Simulation summary

* La3Ga5SiO14 (space group P3): HSE06 hybrid DFT calculated band gap E<sub>g</sub> 5.55 eV
* MnNiO<sub>2</sub>F<sub>2</sub> (space group Cmmm): r2SCAN+U (remark: the magnetic order is undecided) magnetic moment per atom 0.83 μB/atom
* AlZnAsSe (space group Pmm2): r2SCAN, static, by perturbation theory maximum static SHG coefficient for parallel polarizations 44.06 pm/V, powder-averaged static SHG coefficient 24.62 pm/V
* NdAgO2 (space group R-3m), (01-12) surface: r2SCAN meta-GGA (remark: 4f levels left out) ionization energy 5.09 eV
* Cu<sub>2</sub>GeTe<sub>2</sub>Se (space group Cmc2<sub>1</sub>): HSE06 hybrid DFT calculated minimum direct band gap 0.55 eV
* sodium indium sulfide (NaInS<sub>2</sub>) (space group R-3m): HSE06 hybrid DFT calculated minimum direct band gap 3.02 eV
* Pr-Ga compound PrGa<sub>4</sub> (space group Imma): r2SCAN meta-GGA (remark: 4f levels left out) calculated band gap E<sub>g</sub> 0.00 eV
* calcium platinum germanide (Ca<sub>2</sub>PtGe<sub>3</sub>) (space group P6/mmm): r2SCAN, for the best-conducting or the mean polarisation lowest plasmon energy for the most conductive or the average polarisation 1.33 eV
* barium palladium germanide (BaPd<sub>5</sub>Ge<sub>3</sub>) (space group Cmcm): r2SCAN meta-GGA plasma energy ħω_p (r2SCAN) 3.19 eV, r2SCAN resistivity of a square wire of width 8 nm at room temperature 49.1 μΩ-cm, Ziman resistivity ρ<sub>e</sub>-ph at T = 77 K (r²SCAN) 8.96 μΩ-cm, Drude momentum relaxation time at room temperature calculated with r²SCAN 10.2 fs, temperature coefficient of the phonon-limited resistivity at room temperature in r2SCAN 0.350 % per K, r2SCAN electrical resistivity anisotropy ratio (max/min) 1.80
* rhombohedral lithium lanthanum selenide LiLaSe2 (space group R-3m): Boltzmann equation in r2SCAN mean phonon Γ/ω (r2SCAN, 300 K) 45.1 %
* Bi(N<sub>3</sub>)<sub>3</sub> (bismuth(III) azide) (space group P-1): r2SCAN meta-GGA ρ 3.93 g cm⁻³, formation energy ΔE<sub>cp</sub> relative to the most competing phases 601 meV atom⁻¹, cohesive energy per atom 3.95 eV per atom
* ordered MgTe<sub>0.5</sub>Se<sub>0.5</sub> (space group R3m): r2SCAN meta-GGA ρ 3.54 g cm⁻³, formation energy ΔE<sub>cp</sub> relative to the most competing phases 30 meV atom⁻¹, cohesive energy per atom 3.29 eV per atom
* zirconium tin telluride (ZrSnTe) (space group P4/nmm): r2SCAN meta-GGA E<sub>p</sub>,mid/E<sub>p</sub>,max of the three principal plasma energies 1, solar absorptivity of a planar surface 52 %, T<sub>vis</sub> (daylight, 10 nm thick film) 22 %, −Re(ε)/Im(ε) at a wavelength of 633 nm 0.00, reflectance at 633 nm 48 %, difference in %R between polarizations (λ = 633 nm) 3 points
* La<sub>2</sub>W<sub>3</sub>O<sub>12</sub> (lanthanum(III) tungstate) (space group C2/c): HSE06 hybrid DFT mean atomic volume 15.3 Å3/atom
* Sc<sub>8</sub>C<sub>2</sub>N<sub>3</sub> (space group C2/m): GGA-PBEsol calculated band gap E<sub>g</sub> 0.00 eV
* NiV<sub>2</sub>O<sub>6</sub> (nickel(II) metavanadate) (space group P2<sub>1</sub>/c), (010) facet: r2SCAN+U specific surface energy 0.75 J m-2
* Cu<sub>4</sub>La<sub>3</sub>As<sub>4</sub>O<sub>2</sub>(103) slab (space group I4/mmm): r2SCAN meta-GGA specific surface energy 0.91 J m-2
* Ni-Cu-Zn compound NiCu<sub>6</sub>Zn<sub>12</sub> (space group R-3): r2SCAN+rVV10 mean atomic volume 12.9 Å3/atom
* rubidium thallium niobium oxide (RbTl<sub>2</sub>NbO<sub>4</sub>) (space group Imm2), (112) facet: r2SCAN meta-GGA specific surface energy 0.23 J m-2
* In4As3Se (space group I-42m): anisotropic Eliashberg theory in r2SCAN anisotropic Migdal–Eliashberg critical temperature T<sub>c</sub> (r²SCAN, SOC-corrected where applicable) 0.0 K
* Mg-In compound Mg<sub>5</sub>In<sub>2</sub> (space group Ibam): r2SCAN meta-GGA spectral bandwidth of optical hyperbolicity 0.00 eV, chroma in the L*a*b* color space 2, CIELAB L* 91, redness (a*) 0.00, b* (yellowness/blueness) -2, smallest principal value of ħω_p 5.04 eV
* manganese chromium selenide (MnCr<sub>2</sub>Se<sub>4</sub>) (space group C2/m): r2SCAN meta-GGA maximum atomic magnetic moment μ<sub>max</sub> 4.30 μB, volume magnetization μ<sub>0M</sub> 0.00 T, lowest energy among non-FM spin configurations, referenced to FM -8 meV per magnetic atom
* sodium tungsten oxide (Na<sub>4</sub>WO<sub>5</sub>) (space group P-1): r2SCAN+rVV10 calculated band gap E<sub>g</sub> 3.93 eV
* Fe5(PO4)4 (space group P-1): Boltzmann equation in r2SCAN+U (remark: without scattering by spins) ratio of maximum to minimum directional lattice thermal conductivity at room temperature from the Boltzmann transport equation with r2SCAN+U 1.66, smallest principal value of the lattice thermal conductivity tensor at room temperature from the Boltzmann transport equation with r²SCAN+U 1.73 W/m·K, r2SCAN+U direction-averaged lattice thermal conductivity κ<sub>L</sub> at room temperature 2.18 W/m·K